First-principles data

[DFT-r2SCAN] cubic Rh2CuGe (No. 225): B_0 = 226 GPa
[r²SCAN+rVV10] monoclinic La4AsP2Se (No. 10): B_0 = 77 GPa
[DFT-r2SCAN] tetragonal SrB2C2 (No. 140): B_0 = 135 GPa
[DFT-r2SCAN] monoclinic BaMo2O4(PO4)2 (No. 14): B_0 = 63 GPa
[DFT-r2SCAN] tetragonal YbMn2Si2 (No. 139): B_0 = 79 GPa
[r²SCAN+rVV10] RbBeP (Pnma): B_0 = 31 GPa
[DFT-r2SCAN] tetragonal ScZr4P5 (No. 139): B_0 = 134 GPa
[DFT-r2SCAN] trigonal Cr6CN2 (No. 162): B_0 = 171 GPa
[r²SCAN+U] trigonal Ba3Fe2RuO9 (No. 164): B_0 = 142 GPa
[DFT-r2SCAN] Nb4WMo (Cmmm): B_0 = 207 GPa
[DFT-r2SCAN] tetragonal La2HfIn9 (No. 123): B_0 = 61 GPa
[DFT-r2SCAN] monoclinic Ti2Nb6Sn (No. 12): B_0 = 152 GPa
[DFT-r2SCAN] tetragonal Nb4ZnB (No. 124): B_0 = 187 GPa
[r²SCAN+rVV10] orthorhombic CsReCl4 (No. 40): B_0 = 18 GPa
[DFT-r2SCAN] hexagonal BaLa2Si6 (No. 191): B_0 = 70 GPa
[DFT-r2SCAN] hexagonal Ti3Ta2Ge3 (No. 193): B_0 = 155 GPa